With PET-OMat-S (machine-learned potential), we obtain for CaNiCuSi2 (I-4m2) a bulk modulus of 99 GPa.

With CHGNet 0.3.0 (machine-learned potential), we obtain for Rb2KAu3As2 (R-3m) (under an applied pressure of 2 GPa) a mean atomic volume of 27.9 Å3/atom.

Calculations on MgHfIrAl (F-43m) with PBEsol+D3(BJ)-ATM yield an elastic tensor component C44 of 124.0 GPa, an isotropic Poisson ratio (VRH) of 0.304, a vL (polycrystal) of 4.880 km/s, a transverse sound velocity vt of the polycrystalline aggregate of 2.589 km/s and a Debye temperature from elastic constants of 343.9 K.

With DFT-PBEsol, we obtain for Ti6In2O (Fm-3m) a bulk modulus of 139 GPa.